Computed values

According to r2SCAN molecular dynamics, one impact of a neutral 35 eV Ar atom on pristine Si0.5Ge0.5(100) in the p(2×2) asymmetric-dimer configuration (incident along the normal, aimed at a point 0.1 Å from the highest atom, which is Ge, on a line that passes 0.09 Å from Ge at the top and 1.84 Å from Ge 1.7 Å below the top, slab at 0 K, depths below the host's highest atom, negative above it) (remark: one trajectory, not a mean) has a kinetic energy of the substrate at t = 1 fs of 0.00 eV, a kinetic energy of the substrate at t = 6 fs of 0.00 eV, a kinetic energy of the substrate at t = 11 fs of 0.00 eV, a kinetic energy of the substrate at t = 16.2 fs of 0.08 eV, a kinetic energy of the substrate at t = 23.4 fs of 9.30 eV and a kinetic energy of the substrate at t = 43.8 fs of 30.01 eV. According to ωB97M-V//r2SCAN+rVV10, the reaction Pb* + 2 F* + 2 SiBr4(g) → Pb vacancy + PbBr2(g) + 2 SiFBr3(g) at a top Pb atom (originally bonded to 7 F) on β-PbF2(111) surface (surface unit cell of 1.35 nm²) (remark: r2SCAN+rVV10 missed its lab check on which materials etch; may include a rearrangement of the surface; the vacancy's form may be peculiar to r2SCAN+rVV10) has an overall reaction energy per atom removed of 0.62 eV. According to HSE06, an N dangling bond (backed by two Si) with O in place of the N near the interface of Si3N4 on the polar faces of GaN (amorphous Si3N4 on GaN(0001) (Ga face), interface no. 1, 2.7 Å from the interface into the Si3N4) (remark: one site in one model) has an integrated spin density in charge state 0 of 0.00 μ_B, a minimum bond length at the O atom (O–Si bond), charge state 0 of 1.641 Å and a q_IAO(O), charge state 0 of -0.89 e. According to r2SCAN+rVV10, an N atom (bonded to 2 C and Si, and to Zn of the surface) of intact adsorbed SiMe3(NMe2) on fluorinated wurtzite ZnO(10-10) with 11.9 F per nm² (adsorbed at an areal density of 0.75/nm²) (remark: the surface is metastable, as it has a lower form; a bond of the surface opens) has a bond length d(N-C) of 1.49 Å, a bond length d(N-Si) of 1.83 Å, a N(adsorbate)-Zn(surface) bond distance of 2.02 Å and a height above the topmost non-hydrogen atom of the adsorbate-free surface of 1.9 Å. According to TASK, extra In atom at an interstitial site near the amorphous Al2O3/amorphous InGa3Zn2O8 interface (depth of 4.9 Å in amorphous Al2O3 from interface 2, 5 O neighbor(s) in charge state +3, 2 O neighbor(s) in charge state +1) (remark: one site in one model; includes a wider rearrangement of the stack; the defect moves or rebonds away from this site; the same calculation in HSE06 missed its lab check) has a (+3/+1) charge transition level above the VBM of amorphous InGa3Zn2O8 of 2.27 eV. At the RPBE level, Os/TaC(100) (single adatom, bare surface) (remark: the same calculation in r2SCAN+rVV10 missed its lab check on metal adatoms) shows an Ead, free-atom reference (negative for exothermic adsorption) of -4.745 eV. At the r2SCAN ΔSCF on r2SCAN+rVV10 geometries level, a C atom (in C12H33N4Zr; bonded to 3 H and N; one of 4 alike) of reacted Zr(NEtMe)4 (turned into C12H33N4Zr (with H from the slab, on O)) on α-quartz SiO2(0001) with 9.7 geminal silanols per nm² (coverage 0.70 per nm²) (remark: not checked against measurements; other products may be lower) shows a ΔEB C 1s relative to Zr(NEtMe)4 in the gas phase, C with 3 H and N neighbours, averaged over 4 atoms of -0.10 eV, an initial-state part of the C 1s shift (relative to C bonded to 3 H and N in gaseous Zr(NEtMe)4, a mean over 4 such atoms) of 0.48 eV and a final-state (screening) part of the C 1s shift (relative to C bonded to 3 H and N in gaseous Zr(NEtMe)4, a mean over 4 such atoms) of -0.58 eV. At the HSE06 on r2SCAN geometries level, a primary knock-on nitrogen atom in BN (hexagonal BN structure, atom with 3 B neighbours, 192 atoms at 0 K, lattice from r2SCAN+rVV10, recoil direction [1 -0.27 -0.73 -0.74] (64° from a bond), passing 0.7 Å from the B atom 4.0 Å along the path, one run with a 29.7 eV recoil) (remark: not checked against measurements) shows a max. PE over trajectory frames (perfect lattice taken as zero) of 23.49 eV. At the DD-PBE0 on HSE06 geometries level, Hf on Al's site next to La on Al's site in alpha-Al2O3 [R-3c] (charge 0, spin 1/2, about C3 symmetry, nucleus: Al with 6 O at 1.84 to 2.01 Å, 3.57 Å from the atom with the most spin, mean of 3 alike) shows a quadrupole coupling constant CQ(²⁷Al) of -3.99 MHz and an atomic spin population (Voronoi partitioning) of 0.001 electrons. At the RPBE//rev-vdW-DF2 level, SiF3N(CH3)2(ads) → N(CH3)2(ads) + SiF3(ads) on Mo/Si-terminated t-MoSi2(110) (remark: DFT didn't follow the whole path; the reactant is unbound in this method, so this means little) shows an activation energy from the adsorbed reactant of 0.60 eV. According to r2SCAN with semicore states, a Zn atom (bonded to 4 O at 1.94 to 2.13 Å) (the higher in coupling of 2 such) in amorphous Ga-Zn-O with Ga:Zn = 1:5 (undefected host, quenched structure no. 3) (remark: such values missed their lab check; a learned potential made the glass) has a nuclear quadrupole coupling constant C_Q of ⁶⁷Zn of 40.9 MHz. According to r2SCAN on HSE06 geometries, an Ag dopant on a Sn site in rutile SnO2 (charge -1, spin 1, about D2h symmetry, nucleus: O with 2 Sn at 2.02 Å and 1 Ag at 2.14 Å, 2.14 Å from the atom with the most spin, mean of 4 alike) (remark: in a test radical the isotropic part was over 25% off the all-electron value) has a ¹⁷O A_iso of -40.1 MHz and an A_dip(¹⁷O) (A∥ = A_iso + 2A_dip) of -14.9 MHz. According to r2SCAN, a Zn atom (bonded to 4 O and 1 H; to 4 O without the defect; 1.78 Å from the defect) at an O vacancy holding one H (charge +1; as H on metal; the missing O was bonded to 1 Ga and 2 Zn; nearest metals Zn at 1.6 Å, Zn at 1.9 Å, Ga at 2.8 Å, Ga at 3.2 Å and Ga at 3.4 Å) in amorphous Ga-Zn-O with Ga:Zn = 1:1 (remark: not checked against measurements; a learned potential made the glass; includes a lasting rearrangement of the glass; without the cell's charged background, about 0.2 eV higher per unit of positive charge; with the core hole its sign may differ) has an initial-state ΔBE(Zn 1s) vs. the Zn mean in the defect-free film of 0.29 eV and an initial-state ΔBE(Zn 1s) vs. the same atom without the defect of 0.52 eV. At the r2SCAN level, interstitial Ti in zinc-blende GaAs [F-43m] (net spin 2 μB at charge +2 and 3 μB at charge +1) (remark: from an extrapolated curve; such barriers missed their lab check, and real ones can be far lower) shows a ΔEb for hole capture, q = +1 (classical, from potential energy curves along the configuration coordinate) of 0.10 eV. At the r2SCAN level, an O vacancy near the interface of amorphous Y2O3 on amorphous SiO2 (5.3 Å into the amorphous Y2O3 from interface 1, at a site bonded to 3 Y) (remark: one site in one model; shallow levels aren't counted; a lower structure may be missing) shows an equilibrium charge state for EF = E_VBM of a-Y2O3 of 2 e and a stable charge q with the Fermi energy at the amorphous Y2O3 conduction-band edge of 0.00 e. At the r2SCAN+rVV10 level, Ca-substituted Pbca Hf0.75Zr0.25O2 (antipolar orthorhombic), Ca/(all cations) = 6.25%, compensating O vacancy site fraction = 3.12% (cell and ions relaxed to zero stress, single Hf23Zr7Ca2O62 SQS cell) shows an effective coordination number (ECN) of Ca of 5.8, a mean bond length of calcium atoms of 2.309 Å, an effective coordination number (ECN) of Hf of 6.6, a mean bond length of hafnium atoms of 2.124 Å, an effective coordination number (ECN) of Zr of 6.6 and a mean bond length of zirconium atoms of 2.150 Å.